Simulation summary

the Mo3Ti (100) surface (space group Cmmm, No. 65) (slab thickness = 9.4 Å) was studied in DFT (r2SCAN), where its density of electronic states g(E) within roughly 0.2 eV on either side of the Fermi level equals 0.948 states/eV per atom.
Within HSE12s, the (001) surface of Ru5PdGa6 (space group Immm) (12.7 Å film) is found to have a density of electronic states g(E) within roughly 0.2 eV on either side of the Fermi level of 0.410 states/eV per atom.
Within vdW-DF3-opt2, the AgPdSc2 (110) surface (space group Fm-3m, No. 225) (slab thickness = 7.0 Å) is found to have a density of electronic states g(E) within roughly 0.2 eV on either side of the Fermi level of 0.941 states/eV per atom.
Within optB86b-vdW, Ir2Rh (space group Immm) is found to have a density of electronic states g(E) within roughly 0.2 eV on either side of the Fermi level of 0.995 states/eV per atom and a ⟨v_F⟩ of 5.499 10⁵ m/s.
Within DFT-PBEsol, the Heusler AlCo2Zr (110) surface (slab thickness = 8.5 Å) is found to have a density of electronic states g(E) within roughly 0.2 eV on either side of the Fermi level of 0.761 states/eV per atom and a maximum local spin moment of 0.000 μB.
Within DFT (LDA), the Co2Ge2Y (100) surface (space group P4/nmm, No. 129) (slab thickness = 6.0 Å) is found to have a density of electronic states g(E) within roughly 0.2 eV on either side of the Fermi level of 0.742 states/eV per atom.
the Pd5V (010) surface (space group Cmmm, No. 65) (slab thickness = 17.1 Å) was studied in r2SCAN+rVV10, where its density of electronic states g(E) within roughly 0.2 eV on either side of the Fermi level equals 0.970 states/eV per atom, its spin polarization near E_F equals 40.09 % and its maximum local spin moment equals 1.550 μB.
Within optB86b-vdW, the (101) surface of Sc4ZrAg (space group P4/mmm) (9.3 Å film) is found to have a density of electronic states g(E) within roughly 0.2 eV on either side of the Fermi level of 1.538 states/eV per atom.
Within DFT (r2SCAN), the (100) surface of BaCoSi2 (space group Pmmn) (3.9 Å film) is found to have a density of electronic states g(E) within roughly 0.2 eV on either side of the Fermi level of 0.767 states/eV per atom.
Within HISS, a (10-10) thin film of Ag6Ba2La (~7 Å thick ({11-20} of the parent hexagonal lattice), outermost Ag replaced by Hg) (remark: doubtful) is found to have a density of electronic states g(E) within roughly 0.2 eV on either side of the Fermi level of 0.655 states/eV per atom.
the Bi2LaY (11-20) surface (space group R-3m, No. 166) (slab thickness = 9.1 Å) was studied in DFT (LDA), where its density of electronic states g(E) within roughly 0.2 eV on either side of the Fermi level equals 0.273 states/eV per atom.
Within DFT-PBEsol, Ni4Pd4Rh (space group I4/mmm, No. 139) is found to have a density of electronic states g(E) within roughly 0.2 eV on either side of the Fermi level of 1.413 states/eV per atom, a spin polarization near E_F of -65.37 % and a maximum local spin moment of 0.934 μB.
The (110) surface of Heusler YAu2In (space group Fm-3m) (7.3 Å film) was studied in DFT (LDA), where its density of electronic states g(E) within roughly 0.2 eV on either side of the Fermi level equals 0.493 states/eV per atom.
Within hybrid DFT (HSE06), LaPPd (space group P63/mmc, No. 194) is found to have a density of electronic states g(E) within roughly 0.2 eV on either side of the Fermi level of 0.162 states/eV per atom.
Within BEEF-vdW, Al3Cu2NiZr3 (space group P-62m, No. 189) is found to have a density of electronic states g(E) within roughly 0.2 eV on either side of the Fermi level of 0.547 states/eV per atom.
S4ScY4 (space group I4/m, No. 87) was studied in HISS, where its density of electronic states g(E) within roughly 0.2 eV on either side of the Fermi level equals 0.527 states/eV per atom.
Sr2PdCuAs4 (space group Amm2) was studied in vdW-DF-cx (remark: doubtful), where its density of electronic states g(E) within roughly 0.2 eV on either side of the Fermi level equals 0.382 states/eV per atom.
the Au2Cu4Pt3 (001) surface (space group C2/m, No. 12) (slab thickness = 15.6 Å) was studied in hybrid DFT (HSE06), where its density of electronic states g(E) within roughly 0.2 eV on either side of the Fermi level equals 0.246 states/eV per atom.
Within DFT (r2SCAN), the Ag2Mg3Rh (101) surface (space group P4/mmm, No. 123) (slab thickness = 9.1 Å) is found to have a density of electronic states g(E) within roughly 0.2 eV on either side of the Fermi level of 0.340 states/eV per atom.
A (0001) thin film of Co2Ir2Ru (around 10 Å in thickness, indices relative to the ordered structure's axes, outermost Ir exchanged for Cu) was studied in hybrid DFT (HSE06), where its density of electronic states g(E) within roughly 0.2 eV on either side of the Fermi level equals 0.330 states/eV per atom, its spin polarization near E_F equals -15.01 % and its maximum local spin moment equals 2.095 μB.
Within DFT-PBEsol, the (110) surface of HfTi2AlN (space group Cmcm) (6.0 Å film) is found to have a density of electronic states g(E) within roughly 0.2 eV on either side of the Fermi level of 1.204 states/eV per atom.
The (0001) surface of CrRu3 (space group P63/mmc) (4.2 Å film) was studied in DFT (LDA), where its density of electronic states g(E) within roughly 0.2 eV on either side of the Fermi level equals 1.163 states/eV per atom.
Within r2SCAN+SOC, Ge2TiZr2 (space group P4/mbm, No. 127) is found to have a density of electronic states g(E) within roughly 0.2 eV on either side of the Fermi level of 0.896 states/eV per atom.
ScTi4Ir5 (space group P4/mmm) was studied in hybrid DFT (HSE06), where its density of electronic states g(E) within roughly 0.2 eV on either side of the Fermi level equals 0.502 states/eV per atom.
Al2GaRhSc3Sn2 (space group Amm2, No. 38) was studied in DFT (r2SCAN), where its density of electronic states g(E) within roughly 0.2 eV on either side of the Fermi level equals 0.315 states/eV per atom.
the CuMg6Zn (100) surface (space group I4/mmm, No. 139) (slab thickness = 11.0 Å) was studied in EV93 (remark: doubtful), where its density of electronic states g(E) within roughly 0.2 eV on either side of the Fermi level equals 0.431 states/eV per atom.
the L1₂-ordered AgPd3 (111) surface (slab thickness = 9.0 Å) was studied in r2SCAN+SOC, where its density of electronic states g(E) within roughly 0.2 eV on either side of the Fermi level equals 1.152 states/eV per atom.
Within DFT (LDA), CoGe4Ir2 (space group C2/m, No. 12) is found to have a density of electronic states g(E) within roughly 0.2 eV on either side of the Fermi level of 0.455 states/eV per atom.
the HfIn3Pd4 (100) surface (space group I4/mmm, No. 139) (slab thickness = 6.9 Å) was studied in hybrid DFT (HSE06), where its density of electronic states g(E) within roughly 0.2 eV on either side of the Fermi level equals 0.349 states/eV per atom.
Within DFT (r2SCAN), a (001) thin film of Ni4Rh3 (~12 Å slab cut parallel to {100} of the cubic parent structure, with Co occupying the outermost Rh sites) is found to have a density of electronic states g(E) within roughly 0.2 eV on either side of the Fermi level of 1.214 states/eV per atom, a spin polarization near E_F of -71.73 % and a maximum local spin moment of 2.092 μB.
the BaPd2Sr2 (100) surface (space group Cmc21, No. 36) (slab thickness = 4.5 Å) was studied in DFT (LDA), where its density of electronic states g(E) within roughly 0.2 eV on either side of the Fermi level equals 0.577 states/eV per atom.
HgIrCl6 (space group C2) was studied in rev-vdW-DF2, where its density of electronic states g(E) within roughly 0.2 eV on either side of the Fermi level equals 0.856 states/eV per atom, its spin polarization near E_F equals -13.80 % and its maximum local spin moment equals 0.208 μB.